Li₃TaO₄ (lithium orthotantalate) in Pmn2₁, orthorhombic by DFT-PBE (remark: doubtful) => harmonic mean of the directional hole effective masses 3.613 m0
smithsonite (zinc carbonate) by DFT-PBE => harmonic mean of the directional hole effective masses 1.760 m0
HfSi₃C₄ in P3m1, trigonal, 10 GPa by LAK => harmonic mean of the directional hole effective masses 2.428 m0
ScInGa₂O₆ in R3, rhombohedral, +0.75% (0001) biaxial strain by DFT-PBE (remark: doubtful) => harmonic mean of the directional hole effective masses 2.124 m0
vacancy-ordered double perovskite cesium hexachlorostannate, uniaxial strain ∥ [001]: +2.4%, transverse dimensions constant by DFT-PBEsol (remark: doubtful) => harmonic mean of the directional hole effective masses 1.704 m0
GeSn₂N₄ in Pm, monoclinic by DFT-PBEsol (remark: doubtful) => harmonic mean of the directional hole effective masses 1.977 m0
α-berlinite (aluminum phosphate), +2% (0001) biaxial strain by DFT (LDA) (remark: doubtful) => harmonic mean of the directional hole effective masses 3.702 m0
Mo₄S₆SeTe in Pm, monoclinic by DFT (LDA) => harmonic mean of the directional hole effective masses 0.888 m0
6H-silicon carbide, +1% (101̄0) biaxial strain by GFN1-xTB (tight binding) => harmonic mean of the directional hole effective masses 1.013 m0; vs experimental value: SiC (6H, P63mc): hole mass = 1 m_e (p-type, Hall measurements)
SnSi₅C₆ in P3m1, trigonal, +2.4% equibiaxial strain in (0001), other strain components zero by DFT-PBE => harmonic mean of the directional hole effective masses 0.625 m0, E_strained − E_unstrained 19.44 meV per atom, average of the two in-plane principal stresses (tension taken as positive) 10.92 GPa
WMoS₂Se₂ in P3̄m1, trigonal, -1% axial strain in the [11̄00] direction by r2SCAN+D3(BJ) => harmonic mean of the directional hole effective masses 1.156 m0, E_strained − E_unstrained 1.325 meV per atom, uniaxial normal stress (compression negative) -2.121 GPa
Hf₃Ge₃N₈ in R3, rhombohedral by DFT-PBE => harmonic mean of the directional hole effective masses 1.458 m0